Calculated properties

SevenNet-0 (machine-learned potential) run on Br1 Cl3 F2 Sn1 Tl2 (C2) (remark: doubtful: it includes the strain energy of another functional's geometry) finished: energy of mixing ΔE_mix (reference states: Tl2SnF2Cl4 and Tl2SnF2Br4, both in space group C2/m) = -0.936 meV per atom